formula & case & method & remark & change in the interfacial barrier E_C − E_F on ferroelectric switching (P away from minus toward the electrode) [eV] \\
\hline
a shorted capacitor of polar (Pca21) Hf0.5Zr0.5O2 (001) between Ti-ended TiN(111) electrodes & 8 cation planes thick, ordered alloy, rock-salt TiN strained to fit the film, abrupt single-domain model, polarization counted from cubic fluorite, with W in place of the metal of the electrode's first plane at its top interface, at the top electrode & spin-polarized r2SCAN+rVV10 on geometries relaxed without spin & the same calculation in r2SCAN+rVV10 missed its lab check; includes any change in the interface's bonding & -0.28 \\